Computed values

- amorphous gallium zinc oxide with an atomic Ga:Zn ratio of 1:5, Zn atom (bonded to 4 O; to 3 O without the defect; 3.24 Å from the defect) at an O vacancy holding one H (charge +1; as H on metal; the missing O was bonded to 4 Zn; nearest metals Zn at 1.7 Å, Zn at 2.1 Å, Zn at 2.8 Å, Zn at 3.2 Å and Zn at 3.6 Å): r2SCAN (remark: not checked against measurements; a learned potential made the glass; includes a lasting rearrangement of the glass; without the cell's charged background, about 0.2 eV higher per unit of positive charge; with the core hole its sign may differ) Zn 1s binding energy shift without final-state effects, relative to the Zn average in the defect-free film 0.62 eV, change in the atom's initial-state Zn 1s binding energy on introducing the defect 0.12 eV
- amorphous InGaZnO4, Zn atom (with a share of the trapped electrons; neighbours O at 2.01, 2.01 and 2.26 Å; nearest metal Zn at 2.44 Å; 2.42 Å from the defect) at an O vacancy (charge 0; the missing O was bonded to 1 Ga and 2 Zn; nearest metals Zn at 1.8 Å, Zn at 2.4 Å, Ga at 3.5 Å, Zn at 3.6 Å and Zn at 3.6 Å): r2SCAN (remark: not checked against measurements; a learned potential made the glass; it may ionize in a larger cell; includes a lasting rearrangement of the glass; with the core hole its sign may differ) Zn 1s binding energy shift without final-state effects, relative to the Zn average in the defect-free film -0.07 eV, change in the atom's initial-state Zn 1s binding energy on introducing the defect 0.03 eV
- amorphous oxide with a metal composition of In:Ga:Zn = 3:1:1, Zn atom (neighbours O at 1.89, 1.93, 2.05 and 2.19 Å; nearest metal In at 3.12 Å; 2.07 Å from the defect) at an O vacancy (charge +2; the missing O was bonded to 2 In, 1 Ga and 1 Zn; nearest metals Zn at 2.1 Å, In at 2.4 Å, Ga at 2.5 Å, In at 2.7 Å and Zn at 3.3 Å): r2SCAN (remark: not checked against measurements; a learned potential made the glass; includes a lasting rearrangement of the glass; without the cell's charged background, about 0.2 eV higher per unit of positive charge; with the core hole its sign may differ) Zn 1s binding energy shift without final-state effects, relative to the Zn average in the defect-free film 0.39 eV, change in the atom's initial-state Zn 1s binding energy on introducing the defect 0.56 eV
- amorphous oxide with a metal composition of In:Ga:Zn = 3:1:2, Zn atom (bonded to 5 O; 3.74 Å from the defect) at an O vacancy (charge 0; the missing O was bonded to 3 In; nearest metals In at 1.8 Å, In at 1.8 Å, In at 2.1 Å, Ga at 3.6 Å and Zn at 3.7 Å): r2SCAN (remark: not checked against measurements; a learned potential made the glass; with the core hole its sign may differ) Zn 1s binding energy shift without final-state effects, relative to the Zn average in the defect-free film -0.49 eV, change in the atom's initial-state Zn 1s binding energy on introducing the defect -0.06 eV